Simulation summary

Task: estimate the r2SCAN result for LiTlSSe (C2).
Answer: calculated maximum gap around the Fermi energy 1.350 eV and calculated gap between the highest occupied and lowest unoccupied levels 1.350 eV

Task: estimate the mBEEF result for the (001) surface of ScMnGe (I4/mmm) (6.7 Å film).
Answer: vacuum work function 3.26 eV

Q: What does MS-PBEl give for a neutral H interstitial (Hᵢ) in HfZrCTe (P6₃mc) (32-atom cell, chemical potentials of the pure elements) (remark: doubtful: it includes the strain energy of another functional's geometry)?
A: The formation energy is 0.92 eV.

Task: estimate the HSE06 result for the (010) surface of CdZn2STe2 (Imm2) (12.8 Å film).
Answer: calculated E_g (direct) 1.877 eV

Q: What does HSE06 give for InAl₃As₂Sb₂ (Cm)?
A: The harmonic average of the effective mass of holes over crystal directions is 0.249 m₀.

Task: estimate the BEEF-vdW result for Fe substituting for Cu in Cu2ZnSiS4 (Pmn21) (1 in 8).
Answer: calculated maximum gap around the Fermi energy 0.562 eV and calculated gap between the highest occupied and lowest unoccupied levels 0.562 eV
When undoped Cu2ZnSiS4 (wurtz-stannite, Pmn21) is measured, the band gap is 2.97 eV (300 K, indirect).

Q: What does HSE06 give for a thin (110)-oriented layer of PbZrF₆ (lead hexafluorozirconate) (thickness: approx. 9 Å)?
A: The calculated E_g (direct) is 6.836 eV.

Q: What does r2SCAN give for the (100) surface of Ca2Ir2Ni (Immm) (6.5 Å film)?
A: The calculated VBM–CBM gap is 0.00 eV.